Computed values

According to PBE0-D3(BJ)/SMD//B3LYP-D4, aqueous-phase Ge–O bond scission by HF + H3O⁺ in the SiGe model cluster GeH2(SiH3)-OH (3 additional explicit water molecules, 1 M preassociated etchant, associative pathway) (remark: this method missed its lab check; no saddle was found, so a constrained structure stands in for it) has a Gibbs free energy difference ΔG at 25 °C of transition state 1 (Ge-F formation accompanied by H transfer) with respect to the sum of the isolated reactants of 30.0 kJ mol⁻¹ and a G(TS2) − G(separated reactants) for the Ge–O bond-breaking step at 25 °C of 18.9 kJ mol⁻¹.

At the r2SCAN-D4/SMD//B3LYP-D4 level, Si-F bond cleavage in Si(SiH3)3-F (cluster model of halogen-etched Si) by aqueous OH⁻ (no further explicit waters, etchant at 1 mol/L, associative path) (remark: this method missed its lab check; no saddle was found, so a constrained structure stands in for it; with so few waters the separated reactants lie too high, so the etchant seems too reactive) shows a Gibbs free energy of the first transition state (Si-O bond formation) relative to the separated reactants at 25 °C of 17.8 kJ mol⁻¹.

At the LC-ωPBE-D3(BJ)/SMD//B3LYP-D4 level, aq. HO2⁻ oxidation of Si(SiH3)3-SiH3 (Si-Si bond, Si cluster model) (3 additional explicit water molecules, 1 M etchant, stepwise oxidation) (remark: this method missed its lab check) shows a Gibbs free energy of the first transition state (Si-O bond formation) relative to the separated reactants at 25 °C of 39.3 kJ mol⁻¹, a Gibbs energy at 25 °C of intermediate 1 (bond not yet cleaved) with respect to the infinitely separated reactants of 26.5 kJ mol⁻¹, a ΔG_TS2 (Si-Si breaking, T = 25 °C, relative to the free reactants) of 62.3 kJ mol⁻¹, a Gibbs free energy of the second intermediate (bond cleaved, nothing in its place) relative to the separated reactants at 25 °C of 36.4 kJ mol⁻¹, a Gibbs energy of the third transition state relative to the separated reactants (Si-O forms, O-O breaks and H transfer, 25 °C) of 70.7 kJ/mol and a product-complex free energy at 25 °C, referenced to the free reactants of -460.4 kJ mol⁻¹.

According to PBE0-D3(BJ)/SMD//B3LYP-D4, the H3PO4-induced splitting of the Si–N bond in a water-solvated silicon nitride cluster (Si(NHSiH3)2(OH)-NHSiH3) (3 extra explicit H2O, [etchant] = 1 M, associative pathway) (remark: this method missed its lab check; the vibrations don't confirm a saddle) has a Gibbs free energy of the first transition state (Si-O bond formation) relative to the separated reactants at 25 °C of 41.4 kJ mol⁻¹.

According to LC-ωPBE-D3(BJ)/SMD//B3LYP-D4, the aqueous oxidation of the Si-As bond of SiH2(OH)-AsH2 (a cluster model of arsenic-doped silicon) by H2O2 (3 further explicit waters, etchant at 1 mol/L, multistep oxidation) (remark: this method missed its lab check; in ωB97M-V/SMD it lies below a neighboring minimum, so is no barrier from that side) has a Gibbs free energy difference ΔG at 25 °C of transition state 1 (Si-O formation accompanied by H transfer) with respect to the sum of the isolated reactants of 67.7 kJ mol⁻¹.

At the r2SCAN-D4/SMD//B3LYP-D4 level, Ge–H bond scission by HF(aq) in the Ge(SiH3)2F–H cluster model of SiGe (3 extra explicit H2O, [etchant] = 1 M, associative pathway) (remark: this method missed its lab check; in ωB97M-V/SMD it lies below a neighboring minimum, so is no barrier from that side) shows a Gibbs free energy difference ΔG at 25 °C of transition state 1 (Ge-F formation accompanied by H transfer) with respect to the sum of the isolated reactants of 25.9 kJ mol⁻¹.

According to r2SCAN-D4/SMD//B3LYP-D4, the aqueous cleavage of the Si-O bond of Si-OH at a corner of the cube Si8O12, whose other corners bear H (a cluster model of SiO2) by HF (3 extra explicit H2O, [etchant] = 1 M, associative pathway) (remark: this method missed its lab check; in ωB97M-V/SMD it lies below a neighboring minimum, so is no barrier from that side) has a Gibbs free energy difference ΔG at 25 °C of transition state 1 (Si-F formation accompanied by H transfer) with respect to the sum of the isolated reactants of 25.1 kJ mol⁻¹.

At the PBE0-D3(BJ)/SMD//B3LYP-D4 level, the aqueous cleavage of the Sn-O bond of Sn(CH3)(OH)2-OSn(OH)2CH3 (a cluster model of a tin-oxo resist) by F⁻ (3 further explicit waters, etchant at 1 mol/L, a path on which the metal first binds the new group) (remark: this method missed its lab check; in ωB97M-V/SMD it lies below a neighboring minimum, so is no barrier from that side; includes the metal's uptake of water; the metal may hold too few waters; forms with a further bridge, which can be much lower, were left out) shows a Gibbs free energy of the first transition state (Sn-F bond formation) relative to the separated reactants at 25 °C of 25.5 kJ mol⁻¹.

At the LC-ωPBE-D3(BJ)/SMD//B3LYP-D4 level, the aqueous oxidation of the Si-H bond of Si(OSiH3)3-H (a cluster model of silicon's native oxide) by H2O2 with HCl (stepwise oxidation mechanism, with 3 additional explicit waters, etchant as a preformed complex at 1 M) (remark: this method missed its lab check; in ωB97M-V/SMD it lies below a neighboring minimum, so is no barrier from that side) shows a Gibbs free energy difference ΔG at 25 °C of transition state 1 (Si-O formation accompanied by H transfer) with respect to the sum of the isolated reactants of 84.0 kJ mol⁻¹.

According to PBE0-D3(BJ)/SMD//B3LYP-D4, the aqueous cleavage of the Si-O bond of SiF3-OSi(NH2)3 (a cluster model of silicon oxynitride) by F⁻ (3 further explicit waters, etchant at 1 mol/L, associative path) (remark: this method missed its lab check; no saddle was found, so a constrained structure stands in for it; in ωB97M-V/SMD it lies below a neighboring minimum, so is no barrier from that side) has a Gibbs free energy of the first transition state (Si-F bond formation) relative to the separated reactants at 25 °C of 31.6 kJ mol⁻¹.

According to r2SCAN-D4/SMD//B3LYP-D4, aqueous Ge–H oxidation of Ge, modeled by the cluster Ge(GeH3)2F-H, with HO2⁻ as the oxidizing agent (3 additional explicit water molecules, 1 M etchant, stepwise oxidation) (remark: this method missed its lab check; no saddle was found, so a constrained structure stands in for it) has a Gibbs free energy of the first transition state (Ge-O bond formation) relative to the separated reactants at 25 °C of 15.6 kJ mol⁻¹.

At the ωB97M-V/C-PCM//B3LYP-D4 level, the oxidation of the Si-Si linkage in Si(SiH3)2F-SiH3 (a molecular model of silicon) in aqueous media with H2O2 as the oxidant (3 additional explicit water molecules, 1 M etchant, stepwise oxidation) (remark: this method missed its lab check; in ωB97M-V/SMD it lies below a neighboring minimum, so is no barrier from that side) shows a Gibbs free energy difference ΔG at 25 °C of transition state 1 (Si-O formation accompanied by H transfer) with respect to the sum of the isolated reactants of 50.1 kJ mol⁻¹.

According to LC-ωPBE-D3(BJ)/SMD//B3LYP-D4, Ge-Ge bond cleavage by HF in the germanium cluster model Ge(OH)3-GeH3 in water (3 extra explicit H2O, [etchant] = 1 M, associative pathway) (remark: this method missed its lab check; in ωB97M-V/SMD it lies below a neighboring minimum, so is no barrier from that side) has a Gibbs free energy difference ΔG at 25 °C of transition state 1 (Ge-F formation accompanied by H transfer) with respect to the sum of the isolated reactants of 48.2 kJ mol⁻¹, a ΔG_TS2 (Ge-Ge breaking, T = 25 °C, relative to the free reactants) of 171.1 kJ mol⁻¹ and a free energy of the H-transfer transition state TS3 relative to the isolated reactants at 25 °C of 153.1 kJ mol⁻¹.

At the PBE0-D3(BJ)/SMD//B3LYP-D4 level, the aqueous oxidation of the Si-Si bond of SiF-Si at a corner of a ten-atom cage cut from silicon and capped with H, as on a (111) face (a cluster model of silicon) by H2O2 (3 additional explicit water molecules, 1 M etchant, stepwise oxidation) (remark: this method missed its lab check; in ωB97M-V/SMD it lies below a neighboring minimum, so is no barrier from that side) shows a Gibbs free energy difference ΔG at 25 °C of transition state 1 (Si-O formation accompanied by H transfer) with respect to the sum of the isolated reactants of 61.9 kJ mol⁻¹.

According to ωB97M-V/C-PCM//B3LYP-D4, the reaction of HF with Ge(OH)F2–OGe(OH)3 (model compound for GeO2) that cleaves the Ge–O linkage in aqueous solution (3 extra explicit H2O, [etchant] = 1 M, associative pathway) (remark: this method missed its lab check; in ωB97M-V/SMD it lies below a neighboring minimum, so is no barrier from that side) has a Gibbs free energy difference ΔG at 25 °C of transition state 1 (Ge-F formation accompanied by H transfer) with respect to the sum of the isolated reactants of 17.0 kJ mol⁻¹, a free energy of the H-transfer transition state TS3 relative to the isolated reactants at 25 °C of -15.4 kJ mol⁻¹ and a ΔG(TS4) vs. separated reactants (H transfer, 25 °C) of -0.2 kJ mol⁻¹.

At the r2SCAN-D4/SMD//B3LYP-D4 level, Ge-Ge bond cleavage by HF in the germanium cluster model GeH(GeH3)F-GeH3 in water (3 extra explicit H2O, [etchant] = 1 M, associative pathway) (remark: this method missed its lab check; in ωB97M-V/SMD it lies below a neighboring minimum, so is no barrier from that side) shows a free energy of TS1 with respect to the isolated reactants at 25 °C (Ge–F formation with 2 H transfers) of 32.9 kJ mol⁻¹, a ΔG_TS2 (Ge-Ge breaking, T = 25 °C, relative to the free reactants) of 138.9 kJ mol⁻¹ and a ΔG‡ of TS3 (step with 2 H transfers) with respect to the separated reactants at 25 °C of 133.4 kJ mol⁻¹.

At the ωB97M-V/C-PCM//B3LYP-D4 level, H2O2-mediated oxidation of the SiGe model compound SiH(GeH3)F–H at the Si–H bond in water (3 additional explicit water molecules, 1 M etchant, stepwise oxidation) (remark: this method missed its lab check; in ωB97M-V/SMD it lies below a neighboring minimum, so is no barrier from that side) shows a Gibbs free energy difference ΔG at 25 °C of transition state 1 (Si-O formation accompanied by H transfer) with respect to the sum of the isolated reactants of 41.1 kJ mol⁻¹.

At the LC-ωPBE-D3(BJ)/SMD//B3LYP-D4 level, the aqueous cleavage of the Si-N bond of Si(NH2)3-N(CH3)SiH3 (a cluster model of SiCN) by water (helped by H3PO4) (3 further explicit waters, etchant at 1 mol/L, associative path) (remark: this method missed its lab check; no saddle was found, so a constrained structure stands in for it) shows a Gibbs free energy of the first transition state (Si-O bond formation) relative to the separated reactants at 25 °C of -2.6 kJ mol⁻¹ and a Gibbs energy of the ninth transition state relative to the separated reactants (Si-N breaks, 25 °C) of -28.1 kJ/mol.

According to ωB97M-V/C-PCM//B3LYP-D4, the aqueous-phase peracetic acid oxidation of the Si-Ge bond in a SiH2(OH)-Ge(GeH3)3 cluster representing SiGe (3 additional explicit water molecules, 1 M etchant, stepwise oxidation) (remark: this method missed its lab check; in ωB97M-V/SMD it lies below a neighboring minimum, so is no barrier from that side) has a Gibbs free energy difference ΔG at 25 °C of transition state 1 (Si-O formation accompanied by H transfer) with respect to the sum of the isolated reactants of 82.6 kJ mol⁻¹ and a relative Gibbs energy of TS2 (2 H transfers, 25 °C, separated reactants = 0) of 81.0 kJ mol⁻¹.

According to ωB97M-V/C-PCM//B3LYP-D4, Si–N bond cleavage in the silicon nitride cluster model Si(NH2)2F-NHSiH3 by HF with acetic acid in aqueous solution (3 additional explicit water molecules, 1 M preassociated etchant, associative pathway) (remark: this method missed its lab check; in ωB97M-V/SMD it lies below a neighboring minimum, so is no barrier from that side) has a Gibbs free energy of the first transition state (Si-F bond formation) relative to the separated reactants at 25 °C of 13.4 kJ mol⁻¹, a ΔG‡(TS2, H transfer) measured from the separated reactants at 25 °C of -49.1 kJ mol⁻¹ and a ΔG(TS4) vs. separated reactants (H transfer, 25 °C) of -77.9 kJ mol⁻¹.

At the PBE0-D3(BJ)/SMD//B3LYP-D4 level, Si–Cl bond scission via acid hydrolysis with H3O⁺(aq) in the post-halogen-etch silicon model cluster Si(SiH3)3–Cl (3 extra explicit H2O, [etchant] = 1 M, associative pathway) (remark: this method missed its lab check; in ωB97M-V/SMD it lies below a neighboring minimum, so is no barrier from that side; probably too high, as the hydronium must stay beside the bond) shows a Gibbs free energy of the first transition state (Si-O bond formation) relative to the separated reactants at 25 °C of 63.7 kJ mol⁻¹.

According to r2SCAN-D4/SMD//B3LYP-D4, the aqueous cleavage of the Si-F bond of SiH2(SiH3)-F (a cluster model of silicon after a halogen's etch) by OH⁻ (3 further explicit waters, etchant at 1 mol/L, associative path) (remark: this method missed its lab check; no saddle was found, so a constrained structure stands in for it; in ωB97M-V/SMD it lies below a neighboring minimum, so is no barrier from that side) has a Gibbs free energy difference ΔG at 25 °C of transition state 1 (Si-O formation accompanied by H transfer) with respect to the sum of the isolated reactants of 31.4 kJ mol⁻¹.

At the PBE0-D3(BJ)/SMD//B3LYP-D4 level, the oxidative attack of the aqueous HO2⁻ ion on the Ge–Si bond of Ge(OSiH3)(SiH3)2-SiH3 (a model cluster for SiGe covered by its native oxide) (3 additional explicit water molecules, 1 M etchant, stepwise oxidation) (remark: this method missed its lab check; no saddle was found, so a constrained structure stands in for it) shows a Gibbs free energy of the first transition state (Ge-O bond formation) relative to the separated reactants at 25 °C of 25.7 kJ mol⁻¹.

According to r2SCAN-D4/SMD//B3LYP-D4, the aqueous cleavage of the Si-H bond of Si(SiH3)(PH2)(OH)-H (a cluster model of silicon with phosphorus) by water (3 further explicit waters, in pure water, associative path) (remark: this method missed its lab check; in ωB97M-V/SMD it lies below a neighboring minimum, so is no barrier from that side) has a free energy of TS1 with respect to the isolated reactants at 25 °C (Si–O formation with 2 H transfers) of 65.2 kJ mol⁻¹.